Calculated properties

Calculations on Mg5Ir3 (Cmmm) with r2SCAN yield an electronic density of states N(E_F) with SO coupling of 0.27 per eV per atom and an E_coh (SOC) of 3.75 eV atom⁻¹.
With r2SCAN, we obtain for the lanthanum platinum zinc germanide LaPtZnGe2 (P4/nmm) an electronic density of states N(E_F) with SO coupling of 0.28 per eV per atom.
Calculations on intermetallic Sc2Zr3Sn4 (P21/c) with r2SCAN yield an electronic density of states N(E_F) with SO coupling of 0.63 per eV per atom.
With r2SCAN, we obtain for intermetallic La3Ir4Al7 (C2/m) an electronic density of states N(E_F) with SO coupling of 0.51 per eV per atom and an E_coh (SOC) of 5.26 eV atom⁻¹.